| Compound | Space group | Theory | Result |
|---|---|---|---|
| F6InTl2V | P-1 | r2SCAN + spin-orbit coupling | m_orb(V) for M ∥ [0.32 −0.45 1] -0.041 μB; m_orb(V) for M ∥ [−0.75 1 0.24] -0.038 μB |
| AuFePt4 | P4/mmm | r2SCAN + spin-orbit coupling | mL(Fe) with spins along the c direction 0.065 μB; orbital moment of Fe for a-axis magnetisation 0.068 μB |